Calculated properties

We ran r²SCAN on an O atom (of a hydroxyl; neighbours Zn at 2.08 Å (which has 4 O), Zn at 2.11 Å (4 O), In at 2.13 Å (5 O); H at 0.988 Å; 0.99 Å from the defect) at interstitial H (charge +1; as a hydroxyl; nearest metals Zn at 2.4 Å, Zn at 2.6 Å, Ga at 2.6 Å, In at 2.8 Å and Ga at 2.8 Å) in a-In–Ga–Zn–O with cation ratio In:Ga:Zn = 1:1:2 (remark: not checked against measurements; a learned potential made the glass; without the cell's charged background, about 0.2 eV higher per unit of positive charge; with the core hole its sign may differ) and found that its initial-state O 1s binding-energy shift (relative to its element's mean in the defect-free film) is 1.12 eV and its initial-state O 1s binding-energy shift (relative to the same atom without the defect) is 1.77 eV.
We ran ωB97M-V//r²SCAN+rVV10 on SiMe3Cl adsorbed on bare α-Al2O3(1-102) (coverage 0.82 per nm², reacted: split into SiC3H9 (on O) and Cl (on Al), 1 Si-Cl bond opened) (remark: not checked against measurements; other products may be lower) and found that its reactive adsorption energy from the gas (negative if exothermic) is -1.77 eV.
When substitutional Cr on the Al site in wurtzite aluminium nitride (total magnetic moment 3 μB for q = 0 and 4 μB for q = -1) is calculated with HISS (remark: such values missed their lab check), the relaxation energy (charge 0, from the geometry of charge -1) is 0.91 eV, the Huang Rhys factor (charge 0, from the geometry of charge -1) is 11, the effective phonon energy (charge 0, along the 0/-1 configuration coordinate) is 75 meV, the relaxation energy (charge -1, from the geometry of charge 0) is 0.91 eV, the Huang Rhys factor (charge -1, from the geometry of charge 0) is 12 and the effective phonon energy (charge -1, along the 0/-1 configuration coordinate) is 70 meV.
We ran LDA on r²SCAN+rVV10 geometries on a shorted MFM stack of RuAl(110)/o-Hf0.5Zr0.5O2(001) (Pca21)/RuAl(110) (8 cation planes thick, ordered alloy, CsCl-type RuAl strained to fit the film, abrupt single-domain model, polarization counted from cubic fluorite, with 1 O added for each outermost cation at its top interface, polarized away from the top interface) (remark: not checked against measurements; an electrode reconstructed; includes any change in the interface's reconstruction) and found that its energy change from the stoichiometric interface (relative to O2 at 0 K, uncorrected) is -3.79 eV per O added.
We ran transition-state theory on r²SCAN+rVV10 on the reaction CoCp(CO)2 → Co(C5H5)(CO)* + CO (neutral ligand's displacement) on hydroxylated m-HfO2(-111), OH_t = 2.3 nm⁻² and OH_br = 2.3 nm⁻² (t = terminal, br = bridging) (cell cross-section 1.31 nm² parallel to the surface) (remark: not checked against measurements; a spin crossing wasn't calculated; its electronic state is in doubt; the barrier may be largely the molecule's release from another site; the products lie above the transition state) and found that its log10 of the rate constant of crossing the barrier in s⁻¹ (from the adsorbed state, 300 °C) is 2.3 and its log10 of the rate constant of crossing the barrier in s⁻¹ (from the adsorbed state, 400 °C) is 4.1.
When an O atom (of a hydroxyl; neighbours In at 2.09 Å (which has 5 O), In at 2.17 Å (6 O); H at 0.980 Å; 0.98 Å from the defect) at interstitial H (charge +1; as a hydroxyl; nearest metals Zn at 2.3 Å, In at 2.6 Å, In at 2.8 Å, In at 2.9 Å and Zn at 3.2 Å) in amorphous In-Zn oxide (In:Zn = 1:2) (1 eV broadening, energy scale calibrated to ZnO's measured peak) is calculated with r²SCAN with a full core hole (remark: not checked against measurements; a learned potential made the glass), the peak cross-section of the O K-edge absorption (1st of 2 peaks) is 0.97 Mb and the peak cross-section of the O K-edge absorption (2nd of 2 peaks) is 1.28 Mb.
We ran r²SCAN+rVV10 on SiMe3(NMe2) adsorbed on Ge(111), with one H on each top Ge atom (intact molecule, surface coverage 0.80 nm^-2) and found that its deformation energy of the surface is 0.01 eV, its deformation energy of the adsorbate is 0.01 eV, its interaction energy of the deformed adsorbate and surface is -0.43 eV and its nonlocal dispersion term of the adsorption energy is -0.32 eV.
When the H–F complex (H(i)–F(O)) in zircon-type hafnium(IV) silicate (charge -1, spin 1/2, about C1 symmetry, nucleus: Si with 1 H at 1.47 Å, 3 O at 1.65 to 1.67 Å and 1 F at 1.98 Å, 3.59 Å from the atom with the most spin) is calculated with HSE (remark: this charge is never the stable one), the net spin on the atom (in its Voronoi cell) is 0.019 electrons, the net s spin on the atom (in its PAW sphere) is 0.013 electrons and the net p spin on the atom (in its PAW sphere) is 0.008 electrons.